Formula  Symmetry  Case  Theory  Remark  Result
amorphous oxide of In and Zn in the atomic ratio 1:3  -  O atom (bonded to 1 In and 4 Zn; 3.24 Å from the defect) at an O vacancy with one H 2.4 Å away (charge -1; as H on metal; the missing O was bonded to 1 In and 3 Zn; the metals nearest to the vacant site are In at 1.7 Å, Zn at 1.8 Å, Zn at 2.0 Å, Zn at 2.3 Å and In at 3.3 Å)  DFT (r2SCAN)  not checked against measurements; a learned potential made the glass; it may ionize in a larger cell; metals trap two of the electrons, and in HSE06 such forms are almost never as stable as charge +1; without the cell's charged background, about 0.2 eV higher per unit of positive charge; with the core hole its sign may differ  initial-state oxygen 1s core-electron binding energy minus its mean value in the film without defects 0.17 eV; initial-state O 1s core-level shift (CLS) from the same atom's binding energy in the pristine structure 0.02 eV
polar-oriented GaN with SiO2 overlayers  -  Si atom (bonded to 3 O at 1.62 to 1.64 Å and 1 Si at 2.37 Å; 1.4 Å from the defect's centre; 3.5 Å into the amorphous SiO2 from the interface at the Ga face (0001) of GaN) at an O vacancy (charge 0; 2.5 Å into the amorphous SiO2 from the interface at the Ga face (0001) of GaN) in a stack  hybrid DFT (HSE06)  one small model of the interface  ground-state intrinsic atomic orbital (IAO) charge on the silicon atom 1.39 e
hydrolytic cleavage of the tantalum–oxygen bond of the Ta2O5 model compound TaO(OH)2-OTaO(OH)2 by H2O in an aqueous medium  -  hydrolysis in pure water, 6 additional explicit water molecules  r2SCAN-D4/SMD//B3LYP-D4  this method missed its lab check; the metal has fewer neighbors than in many solids, so may react far more easily than its film; the metal may hold too few waters; ωB97M-V's barriers on metals are below measured ones; forms with a further bridge, which can be much lower, were left out  largest free energy barrier at 25 °C measured from the reactants or any preceding minimum 66.3 kJ/mol; common logarithm of the transition-state theory (TST) rate per bond per second in pure water at 25 °C 1.2
zirconium trialuminide  I4/mmm  freestanding 2-nm-thick (101)-oriented thin film, D0₂₃ structure, symmetric Al-terminated slab of 41 layers, cut 0.49 Å above the next Al atomic plane  PBEsol on rescaled r2SCAN geometries  -  Fermi-level DOS per atom 0.457 states/(eV atom)
α-cristobalite SiO2(101) with 4.9 single silanols per nm²  -  reaction O-Fe(C5H5)* + O3 → O-Fe(C5H5O3)* (oxidant's insertion; following O-H* + FeCp2 → O-Fe(C5H5)* + CpH; the grafted Fe is bonded to one O and one OH of the surface), 1.63 nm² cell  HSE06-D3(BJ)//r2SCAN+rVV10  not checked against measurements  energy of adsorption before reaction, with negative values for bound states -0.26 eV; reaction energy from separated reactants to product -1.25 eV; reaction energy relative to the separated reactants, product at the best site found -1.12 eV
SiHCl3 adsorbed on the Cl-precovered (8.1 nm⁻²), Si-terminated (112) surface of tetragonal MoSi2  -  surface cell area 1.24 nm²  RPBE//rev-vdW-DF2  the same calculation in rev-vdW-DF2 missed its lab check on clean surfaces; the surface itself rearranges; the layer has a lower arrangement that the search missed; may include a further rebuilding of the surface  adsorption energy E_ads (negative = bound) 0.29 eV; ΔΔE_ads vs. clean surface (positive = weaker binding) 0.06 eV
HfZrO4  Pc  C on O's site next to Ga on Hf's site, polar orthorhombic phase, Hf and Zr in alternate (001) planes, charge +3, on the O site with 2 Zr at 2.04 to 2.16 Å and 1 Hf at 2.13 Å  DFT (r2SCAN)  such values missed their lab check  initial-state chemical shift of the oxygen 1s binding energy for one atom 1.8 Å from the centre of the defect, referenced to the perfect lattice 1.48 eV; initial-state chemical shift of the oxygen 1s binding energy for one atom 2.0 Å from the centre of the defect, referenced to the perfect lattice 1.60 eV; initial-state chemical shift of the oxygen 1s binding energy for one atom 2.3 Å from the centre of the defect, referenced to the perfect lattice 0.50 eV; initial-state chemical shift of the oxygen 1s binding energy for one atom 2.4 Å from the centre of the defect, referenced to the perfect lattice 0.37 eV; initial-state O 1s core-level binding-energy shift relative to the perfect crystal (single atom 2.5 Å from the defect center, lower value of the 2 inequivalent sites at that distance) 1.03 eV; O 1s BE(defective) − BE(pristine), initial state only, single atom, higher-valued of 2 kinds of site at 2.5 Å from the defect centre 1.43 eV
fluorinated α-Al2O3(1-102) with 8.2 singly coordinated and 8.2 bridging F per nm²  -  recoil ejection of O from the surface, O bonded to 4 Al atoms of the slab and 2.41 Å lower than the highest atom, initial velocity along the outward normal, 1.22 nm² supercell, T = 0 K  HSE06 on r2SCAN geometries  not checked against measurements  energy cost of removing a neutral oxygen atom with all atomic positions fixed 10.01 eV
decomposition of surface-bound SiH2I2 to surface-bound SiH2I and I on Si-terminated IrSi(011) (b < a < c) bearing an Ir precoverage of 19.1 per nm²  -  surface cell area 1.57 nm²  harmonic transition-state theory on RPBE//rev-vdW-DF2  it may split as it lands; the surface itself rearranges; the saddle is mainly another motion than the bond's breaking  log10 of the forward rate coefficient in s⁻¹ at 200 °C 9.1; log10 of the forward rate coefficient in s⁻¹ at 300 °C 9.7; log10 of the forward rate coefficient in s⁻¹ at 400 °C 10.1
bixbyite diindium trioxide  Ia-3  Ir incorporated on the In sublattice (Ir_In), charge +2, spin 1, on the In site with 6 O at a mean 2.18 Å, about Ci symmetry, nucleus: O with 1 Ir at 1.91 Å and 3 In at 2.27 to 2.40 Å, 1.91 Å from the atom with the most spin, mean of 2 alike  r2SCAN on HSE06 geometries  -  ¹⁷O nuclear quadrupole coupling e²Qq/h -3.27 MHz; net unpaired spin inside the atomic Voronoi polyhedron 0.233 electrons
m-hafnium(IV) oxide  -  complex of Si incorporated on the Hf sublattice and Ta incorporated on the Hf sublattice (Si_Hf–Ta_Hf), charge +1, atom: Si with 4 O at 1.64 to 1.72 Å, part of the defect  DFT (r2SCAN)  -  ground-state partial charge on silicon from Bader analysis 3.16 e
first transition state in the aqueous cleavage of the Ge-O bond of Ge(GeH3)2(OH)-OGeH3 (a cluster model of germanium's native oxide) by HF2⁻  -  3 further explicit waters, etchant at 1 mol/L, associative path; at this point: Ge-F forms and H transfer  ωB97M-V/SMD//B3LYP-D4  -  Ge(central)–O(leaving) Wiberg index 0.68; IAO charge on the central Ge atom 0.90 e; q_IAO(leaving O) -0.86 e; Wiberg bond index of the forming Ge–F bond 0.07
GeSe2 with an amorphous structure  -  reaction Ge-Se + HCl → Ge-Cl + H-Se of one molecule with one Ge-Se bond, one site chosen for a low-lying TS, d(Ge–Se) = 2.5 Å, ∠Ge–Se–Ge = 93°, 3 Se on the attacked Ge, 2 Ge on the leaving Se  r2SCAN+rVV10  a learned potential made the glass  ZPE correction to the energy of the reactant complex (relative to the isolated molecule and pristine glass) 0.03 eV; change in zero-point energy from the isolated gas molecule and empty glass to the transition state 0.00 eV; change in zero-point energy on reaction (from the free molecule and the empty glass) 0.04 eV
zirconium disilicide  Cmcm  freestanding 1.73-nm-thick (010)-oriented thin film, 11-atomic-layer slab, Si-terminated on both sides, unrelaxed spacing of 2.14 Å to the subsurface Zr layer  RPBE on rescaled r2SCAN geometries  not checked against measurements  E − E_bulk per atom (0 K, μ of excess atoms set to that of diamond-cubic Si) 0.214 eV atom⁻¹; 0 K surface excess energy per nominal area with a diamond-cubic silicon reservoir for off-stoichiometric atoms 1.75 J/m^2
amorphous In-Ga oxide (In:Ga = 3:1)  -  In atom (neighbours O at 2.05, 2.08, 2.12, 2.17 and 2.18 Å; nearest metal In at 3.25 Å; 2.64 Å from the defect) at an O vacancy (charge +2; the missing O was bonded to 4 In; nearest metals In at 2.5 Å, In at 2.6 Å, In at 2.7 Å, In at 2.8 Å and Ga at 2.9 Å)  LAK on r2SCAN geometries  such values missed their lab check, which had only other elements; a learned potential made the glass; the sign means little, as η is near 1  indium-115 quadrupolar coupling C_Q 156 MHz; quadrupolar asymmetry parameter ηQ 0.98
reaction Al(CH3CH(CH2)CH3)3* → Al(CH3CH(CH2)CH3)2* + CH3CH(CH2)CH3* on Al/Sc-terminated Al3Sc(111) precovered with 6.9 Cl per nm²  -  surface cell area 2.03 nm²  rev-vdW-DF2  this method missed its lab check on clean surfaces' barriers; the layer rearranges into a higher form than its reference, and a lower one may exist; it binds differently on the clean surface  ETS(covered) − ETS(clean), both relative to the gas phase 1.24 eV
ordered GeSe0.25S0.75  P-1  I incorporated on the Se sublattice (I_Se), ordered alloy  DD-RSH-CAM  this method missed its lab check  q_max (stable charge states) 1 e; q_min (lowest stable charge state) -1 e
4H-carborundum  P6_3mc  complex of O incorporated on the C sublattice and H at an interstitial site (O_C–H_i), at the h site of C, total magnetic moment 0 μ_B for q = +3 and 1 μ_B for q = +2  HISS  one charge is never the lowest (negative U); the pair isn't bound at some charges; one vibration describes it poorly; such barriers missed their lab check, and real ones can be far lower  classical thermal barrier for hole capture from the 1D configuration-coordinate model, starting charge state +2 0.55 eV; Marcus barrier for hole capture in charge state +2 0.16 eV
reaction Ir(EtCp)(cod)* → Ir(EtCp)* + cod* on Ir(111) precovered with 3.7 CO per nm²  -  1.61 nm² cell, cod: 1,5-cyclooctadiene  rev-vdW-DF2  this method missed its lab check on clean surfaces' barriers; the barrier may be too high, as the path starts above the reactants' lowest state; a lower path, on which other bonds change too, may exist; DFT didn't follow the whole path  barrier height from the adsorbed reactant to the transition state 1.83 eV; ETS relative to the gas-phase reactant 0.43 eV
H2O(a) → OH(a) + H(a) on Ru(0001) precovered with 1.3 hexafluoroacetylacetonato ligands/nm²  -  1.59 nm² cell, hfac: hexafluoroacetylacetonate  optB88-vdW//rev-vdW-DF2  the same calculation in rev-vdW-DF2 missed its lab check on clean surfaces' barriers; the barrier may be too high, as the path starts above the reactants' lowest state; any barrier to entering the layer is left out  ETS relative to the gas-phase reactant 0.19 eV
dipalladium silicide  P-62m  vacancy-assisted Mo migration, on the Pd sublattice, in a pair with one Pd vacancy  PBEsol on r2SCAN geometries  the same calculation in r2SCAN missed its lab check  activation energy for diffusion with a frozen-in vacancy concentration 1.40 eV
monoclinic zirconium(IV) oxide  P2_1/c  complex of Ga incorporated on the Zr sublattice and N incorporated on the O sublattice (Ga_Zr–N_O), charge +1, spin 1/2, on the O site with 3 Zr at a mean 2.09 Å, about C1 symmetry, nucleus: Zr with 7 O at 2.01 to 2.38 Å and 1 N at 2.95 Å, 2.95 Å from the atom with the most spin  DD-PBE0 on HSE06 geometries  this charge is never the stable one; the isotropic part is numerically unsure by about 3 MHz; the isotropic part lacks core polarization  isotropic ⁹¹Zr HFCC -4.74 MHz
indium monophosphide  -  complex of C incorporated on the P sublattice and a P-on-In antisite (C_P–P_In), charge -1, C3v symmetry, local vibrational mode: the 2nd highest of 6, 2-fold degenerate  DFT (r2SCAN)  -  harmonic vibrational frequency 416 cm⁻¹; harmonic vibrational frequency (64-site supercell, single k-point) 410 cm⁻¹; harmonic vibrational wavenumber after ¹²C → ¹³C isotopic substitution of the defect's C 402 cm⁻¹
the reaction Rh(hfac)(CO)2* → Rh(hfac)(CO)* + CO* on Rh(211) precovered with 5.6 CO per nm²  -  1.78 nm² cell, hfac: hexafluoroacetylacetonate  harmonic transition-state theory on r2SCAN+rVV10//rev-vdW-DF2  the same calculation in rev-vdW-DF2 missed its lab check on clean surfaces' barriers; the slab's lower magnetic state isn't used; may be too fast, as any rise to the separated fragments isn't counted  log10 of the forward rate coefficient in s⁻¹ at 200 °C 12.7; log10 of the forward rate coefficient in s⁻¹ at 300 °C 12.7; log10 of the forward rate coefficient in s⁻¹ at 400 °C 12.8; decadic logarithm of the reactive sticking coefficient at 300 °C in the absence of blocking by the layer 0.0
B1 lead monoselenide  -  Mo at an interstitial site (Mo_i)  r2SCAN+rVV10  -  Bader charge on Mo for defect charge state q = +4 1.11 e; Bader charge on Mo for defect charge state q = +3 1.00 e; Bader charge on Mo for defect charge state q = +2 0.89 e
MgO  Fm-3m  vanadium (V, which isn't a vacancy) on Mg's site, in its lowest form at each charge  DD-r2SCAN  the supercell may bias an open shell's anisotropy; not checked against measurements  diagonal component of the isotropic elastic dipole tensor, P11 = P22 = P33 (charge state +1, EF at VBM, positive for lattice expansion) 0.7 eV
CH2OH on Mo(321) in the presence of preadsorbed acac (1.8 ligands/nm²)  -  1.67 nm² cell, acac: acetylacetonate  optB88-vdW//rev-vdW-DF2  the same calculation in rev-vdW-DF2 missed its lab check on clean surfaces; the layer has a lower arrangement that the search missed; the clean surface's cell may differ in width  ΔΔE_ads vs. clean surface (positive = weaker binding) 0.06 eV
SiCl3I on Si/Ti-terminated Ti5Si3(0001)  -  -  rev-vdW-DF2  this method missed its lab check on binding energies; the program warned about an electronic state  harmonic Gibbs free energy of adsorption at 10 Pa and 200 °C -1.31 eV; harmonic Gibbs free energy of adsorption at 10 Pa and 300 °C -1.05 eV; harmonic Gibbs free energy of adsorption at 10 Pa and 400 °C -0.79 eV
amorphous oxide of In and Ga in the atomic ratio 1:2  -  O atom (bonded to 1 In and 2 Ga; 2.96 Å from the defect) at an O vacancy with one H 3.6 Å away (charge -1; as H on metal; the missing O was bonded to 1 In and 2 Ga; the metals nearest to the vacant site are In at 1.5 Å, Ga at 1.7 Å, In at 2.5 Å, Ga at 3.0 Å and Ga at 3.3 Å)  DFT (r2SCAN)  such values missed their lab check; a learned potential made the glass; metals trap two of the electrons, and in HSE06 such forms are almost never as stable as charge +1  ¹⁷O quadrupole coupling constant (C_Q) 5.51 MHz; quadrupolar asymmetry parameter ηQ 0.15
osmium  P6_3/mmc  chromium on an osmium site at an I2-type (0001) stacking fault  DFT (r2SCAN)  -  magnetic moment of the chromium atom on the lattice site closest to the fault 2.13 Bohr magnetons; m_Cr away from the fault (bulk-like site) 1.27 Bohr magnetons
gallium mononitride  -  complex of F incorporated on the N sublattice and Fe incorporated on the Ga sublattice (F_N–Fe_Ga), charge +1, spin 2, about Cs symmetry, nucleus: Ga with 4 N at 1.92 to 1.96 Å, 3.21 Å from the atom with the most spin, mean of 2 alike  DD-PBE0 on HSE06 geometries  the isotropic part lacks core polarization  ⁶⁹Ga isotropic hyperfine coupling 14.2 MHz; Ga-69 dipolar hyperfine constant A_dip (A∥ = A_iso + 2A_dip) 1.19 MHz
ZnInGaO4  R3m  Li on Ga's site, ordered model, charge -2, no free-carrier scattering, 1e20 defects/cm³, 300 K, relaxation-time approximation  PBEsol (partly with r2SCAN force constants) + T-matrix and Boltzmann transport  the same calculation in r2SCAN missed its lab check on dopants that give free carriers; the defect's scattering is probably a little low; the real, disordered material conducts heat much less well  phonon mean free path Λ corresponding to a normalized cumulative thermal conductivity of 50% 180 nm